{"compound": "FeCo2Zn", "space_group": "#225", "method": "r2SCAN", "bulk modulus [GPa]": 180}
{"compound": "Na6WN4", "space_group": "#186", "method": "r2SCAN", "bulk modulus [GPa]": 54}
{"compound": "NaSr23B8N24", "space_group": "#123", "method": "r2SCAN", "bulk modulus [GPa]": 71}
{"compound": "Sr7CuTa4V4O24", "space_group": "#1", "method": "r²SCAN+U", "bulk modulus [GPa]": 154}
{"compound": "CaInN", "space_group": "#186", "method": "r2SCAN", "bulk modulus [GPa]": 71}
{"compound": "GaIrV2O8", "space_group": "#12", "method": "r²SCAN+U", "bulk modulus [GPa]": 111}
{"compound": "Mn2C", "space_group": "I4/m", "method": "r2SCAN", "bulk modulus [GPa]": 98}
{"compound": "ScW2Mo", "space_group": "F-43m", "method": "r2SCAN", "bulk modulus [GPa]": 213}